Simulation summary

1. Ca2GeSiN4 (space group I-4, No. 82): HSE06 calculated smallest valence-to-conduction band gap at the same k-point 5.076 eV
2. Ag3LuBr6 (space group R3): HISS+SOC calculated smallest valence-to-conduction band gap at the same k-point 3.926 eV
3. HgCdBe2Te4 (space group I-4, No. 82): r2SCAN0 calculated smallest valence-to-conduction band gap at the same k-point 2.856 eV
4. Li3NaB2F10 (space group C2/m, No. 12), +1% equibiaxial strain in (001), other strain components zero: GW (G0W0@HSE06) calculated smallest valence-to-conduction band gap at the same k-point 12.56 eV
5. monoclinic CaGe2O5: SOGGA11-X calculated smallest valence-to-conduction band gap at the same k-point 6.840 eV
6. Sc3Na2RbS6 (space group Cm, No. 8): HSE12 calculated smallest valence-to-conduction band gap at the same k-point 3.755 eV, Hill shear modulus 26.85 GPa, E_Hill 68.84 GPa, VRH Poisson's ratio 0.282, longitudinal wave velocity of the polycrystalline aggregate 5.540 km/s, polycrystalline shear wave velocity 3.054 km/s
7. Ga7P6As (space group R3m, No. 160): HSE06 calculated smallest valence-to-conduction band gap at the same k-point 2.163 eV
8. Sc2S3 (space group R-3, No. 148): DD-r2SCANH+SOC calculated smallest valence-to-conduction band gap at the same k-point 3.026 eV [measured: Sc2S3 (Fddd): band gap 2.8 eV]
9. In2Se5S (space group P1, No. 1), +2% uniaxial strain parallel to [001]: rVV10 calculated smallest valence-to-conduction band gap at the same k-point 0.379 eV
10. CaBa2Cl6 (space group P-62m, No. 189), constrained to the Ba2SrCl6 lattice: PBE0-1/3+SOC calculated smallest valence-to-conduction band gap at the same k-point 6.968 eV
11. GaIn5P6 (space group C222, No. 21): LDA calculated smallest valence-to-conduction band gap at the same k-point 0.450 eV
12. ZrNaPO5 (space group C2/c, No. 15): r2SCAN+D3(BJ) calculated smallest valence-to-conduction band gap at the same k-point 4.685 eV